First-principles data

| Crystal | Space group | Functional | Result |
|---|---|---|---|
| rhombohedral SrSn₃ | R3̄m | r2SCAN | ΔEf -0.39 eV per atom |
| orthorhombic Y₂FeRh₂Ir₂B₄ | Fmmm | r2SCAN | per-atom electron population of the occupied Ir(5d) states 7.8; centre of gravity of the occupied Ir 5d states with respect to the Fermi energy -3.66 eV; per-atom electron population of the occupied B(2p) states 2.5; centre of gravity of the occupied B 2p states with respect to the Fermi energy -4.23 eV |
| monoclinic La₅Ga₄ | C2/m | r2SCAN | 5d-projected local density of states at the Fermi level per eV per lanthanum atom 0.88; 4f-projected local density of states at the Fermi level per eV per lanthanum atom 0.081; 4s-projected local density of states at the Fermi level per eV per gallium atom 0.021; 4p-projected local density of states at the Fermi level per eV per gallium atom 0.37 |
| monoclinic AgIn₆Sn₂ | C2/m | r2SCAN | real dielectric function ε1(633 nm) -31; imaginary permittivity ε″ at 633 nm 24 |
| trigonal BaSnTeO₆ | P3̄1c | r2SCAN | distance between the nearest tellurium and oxygen atoms 1.94 Å; distance between the nearest tin and oxygen atoms 2.07 Å; distance between the nearest barium and oxygen atoms 2.71 Å |
| triclinic AgMg₂WO₆ | P1 | r2SCAN | mean Bader basin volume V_Bader of Ag 15.1 Å³; mean Bader basin volume V_Bader of Mg 4.8 Å³; mean Bader basin volume V_Bader of W 8.8 Å³; mean Bader basin volume V_Bader of O 13.4 Å³ |
| tetragonal Fe₂Co₂NiIrAl₂ | P4̄m2 | r2SCAN | free-carrier plasma energy without interband screening 5.18 eV; smallest principal value of unscreened ħω_p 4.74 eV; lowest bulk plasmon energy 18.46 eV; absorptance averaged over the solar spectrum in the opaque limit 42 %; fraction of daylight transmitted by a 10-nm-thick film 17 %; hyperbolic bandwidth 0.00 eV |
| tetragonal ordered AgI₀.₂₅Cl₀.₇₅ | I4̄2m | r2SCAN + spin-orbit coupling | r2SCAN-calculated gap including spin-orbit effects 1.59 eV |
| hexagonal SrAu₆In₄ | P6̄ | r2SCAN | ΔEf -0.40 eV per atom |
| monoclinic cobalt(II) tetrafluoroborate | C2/c | r2SCAN+U+rVV10 | elastic constant C46 -0.6 GPa |
| fcc argon | - | r2SCAN+rVV10 | closest Ar–Ar contact distance 3.67 Å |
| monoclinic Cs₃Tm₁₁Te₁₈ | C2/m | r2SCAN+rVV10 shifted to the HSE06 gap | static index of refraction (electronic only) 2.69; electronic dielectric constant 7.23; refractive index n (λ = 589 nm) 3.11; birefringence in the long-wavelength limit 0.112; birefringence at 589 nm 0.216; photon energy at which the direct absorption coefficient reaches 1 μm⁻¹ 2.04 eV |
| Pd12In3Sb | P4/mmm | r2SCAN | ΔEf -0.46 eV per atom |
| DyVO4 | I41/a | r2SCAN | ΔEf -3.29 eV per atom |
| trigonal La₂Pd₆Ga | P3̄m1 | r2SCAN | product of resistivity and electron mean free path along the least favourable axis 29.4 ×10⁻¹⁶ Ω m² |
| orthorhombic KGdZnTe₃ | Cmcm | r2SCAN+rVV10 | electron effective mass m* 2.20 mₑ |